According to DFT-HSE06, Cu2Zn2Al4Te9 [C2] has a calculated least direct gap of 2.19 eV.

According to r2SCAN+U, tetragonal CrNbO₆Tc [P4₂nm] has a calculated least direct gap of 1.37 eV.